Simulation summary

## a-SiO2 slab with 4.1 surface OH per nm², reaction O-H* + Ru(tmm)(CO)3 → O-Ru(CO)3(tmm·H)* (Ru(tmm)(CO)3 = tricarbonyl(trimethylenemethane)ruthenium) at a full inhibitor layer of acetic acid (bound by AcOH + OH* → C2H3O2* + H2O; 3.4 per nm²), 1.45 nm² cell
HSE06-D3(BJ)//r2SCAN+rVV10 results
remark: not checked against measurements; an unconfirmed saddle; one patch of a glass that a learned potential made; the slab has a lower form
saddle-point energy relative to the isolated reactants: 1.39 eV
activation energy Ea referenced to the adsorbed state: 2.03 eV
shift of the transition-state energy by the inhibitor, inhibited less uninhibited surface, each at its best site: 1.27 eV